Simulation summary

crystal  symmetry  functional  bulk modulus [GPa]  measured
InSb₂Se₄I  C2/m  DFT-r2SCAN  25  -
Gd₄Ba₃O₉  R32  DFT-r2SCAN  106  -
Ti₃LiN₄  C2/m  DFT-r2SCAN  241  -
BaZnBO₃F  P6̄  DFT-PBEsol  91  -
pyrite-type CdSe2  Pa-3  r2SCAN+rVV10  61  -
SnGa₂LiSb  P4̄m2  DFT-r2SCAN  48  -
Sr₂Cs₂SbAsO₆  P3̄  DFT-r2SCAN  33  -
SiC  R3̄m  DFT-r2SCAN  82  SiC (phase not stated): bulk modulus = 217 GPa (ceramic, hot-pressed)
PbBa₃Se₄  Pm3̄m  r2SCAN+rVV10  43  -
Ho3NbO7  P21/c  DFT-PBEsol  128  -
ordered Cd₀.₅Zn₀.₅Se  P4̄m2  DFT-r2SCAN  58  -
PdNi₈  I4/mmm  DFT-r2SCAN  214  -
AlLiB₄  P6/mmm  DFT-r2SCAN  137  -
ZnCuS₂  R3m  DFT-r2SCAN  80  -
Cr₄YLa₃O₁₆  P4̄  r2SCAN+U  139  -
Sn₅Hf₃S₁₂  P1̄  r2SCAN+rVV10  77  -